DFT results

Q: What does r2SCAN give for Sr4AgZn2 (I4/mmm)?
A: The calculated bandgap energy is 0.00 eV.

Task: estimate the HSE06 result for Na2Mn2VSe6 (C2/m).
Answer: calculated bandgap energy 0.00 eV